Calculated properties

CdI2-type CoBr2, magnetic ordering: ferromagnetic; rev-vdW-DF2; enthalpy of formation -0.50 eV atom⁻¹ [experiment: CoBr2 (C6, P-3m1): formation enthalpy = -220.9 kJ/mol (298 K)]